Simulation summary

Pd2Si [P-62m], interstitial Cl, under 1 bar of Cl2, if no compound forms / DFT-r2SCAN (remark: not checked against measurements) / log10 of the equilibrium concentration of dissolved Cl in atoms per host atom at 100 °C -34.1 / log10 of the equilibrium concentration of dissolved Cl in atoms per host atom at 400 °C -21.0 / log10 of the equilibrium concentration of dissolved Cl in atoms per host atom at 800 °C -14.9
elemental silver [Fm-3m], vacancy-trapped chlorine, equilibrium vacancies, 1 bar HCl + 1 bar H2, compound formation excluded / RPBE on rescaled r²SCAN geometries (remark: not checked against measurements) / log10 of the equilibrium concentration of dissolved Cl in atoms per host atom at 100 °C -21.2 / log10 of the equilibrium concentration of dissolved Cl in atoms per host atom at 400 °C -13.5 / log10 of the equilibrium concentration of dissolved Cl in atoms per host atom at 800 °C -9.9
TiB2 [P6/mmm], interstitial Cl, under 1 bar of Cl2, if no compound forms / r²SCAN+rVV10 on rescaled r²SCAN geometries (remark: not checked against measurements) / log10 of the equilibrium concentration of dissolved Cl in atoms per host atom at 100 °C -166.4 / log10 of the equilibrium concentration of dissolved Cl in atoms per host atom at 400 °C -94.6 / log10 of the equilibrium concentration of dissolved Cl in atoms per host atom at 800 °C -61.3
vanadium [Im-3m], Cl_{i} defect, in equilibrium with Cl2 at 1 bar, compound phases excluded / PBEsol on rescaled r²SCAN geometries (remark: not checked against measurements; run without spin, though r2SCAN would give the crystal moments) / log10 of the equilibrium concentration of dissolved Cl in atoms per host atom at 100 °C -14.7 / log10 of the equilibrium concentration of dissolved Cl in atoms per host atom at 400 °C -10.2 / log10 of the equilibrium concentration of dissolved Cl in atoms per host atom at 800 °C -8.1
tantalum diboride [P6/mmm], Cl_{i} defect, in 1 bar HCl + 1 bar H2, provided no compound precipitates / RPBE on rescaled r²SCAN geometries (remark: not checked against measurements; the real crystal is probably full of vacancies, unlike this ideal one; the small cell strains the interstitial, raising its energy) / log10 of the equilibrium concentration of dissolved Cl in atoms per host atom at 100 °C -167.6 / log10 of the equilibrium concentration of dissolved Cl in atoms per host atom at 400 °C -95.4 / log10 of the equilibrium concentration of dissolved Cl in atoms per host atom at 800 °C -61.8
V2AlC [P63/mmc], interstitial Cl, under 1 bar of Cl2, if no compound forms / DFT-r2SCAN (remark: not checked against measurements) / log10 of the equilibrium concentration of dissolved Cl in atoms per host atom at 100 °C -49.6 / log10 of the equilibrium concentration of dissolved Cl in atoms per host atom at 400 °C -29.9 / log10 of the equilibrium concentration of dissolved Cl in atoms per host atom at 800 °C -20.8
ruthenium(IV) oxide [P42/mnm], Cl_{i} defect, Cl kicks out one O and occupies its site, HCl and H2 partial pressures of 1 bar each, neglecting compound formation / DFT-r2SCAN (remark: not checked against measurements; run without spin, though r2SCAN would give the crystal moments) / log10 of the equilibrium concentration of dissolved Cl in atoms per host atom at 100 °C -88.3 / log10 of the equilibrium concentration of dissolved Cl in atoms per host atom at 400 °C -51.2 / log10 of the equilibrium concentration of dissolved Cl in atoms per host atom at 800 °C -34.0
gold [Fm-3m], Cl_{i} defect, in 1 bar HCl + 1 bar H2, provided no compound precipitates / r²SCAN+rVV10 on rescaled r²SCAN geometries (remark: not checked against measurements; the small cell strains the interstitial, raising its energy) / log10 of the equilibrium concentration of dissolved Cl in atoms per host atom at 100 °C -58.2 / log10 of the equilibrium concentration of dissolved Cl in atoms per host atom at 400 °C -34.4 / log10 of the equilibrium concentration of dissolved Cl in atoms per host atom at 800 °C -23.2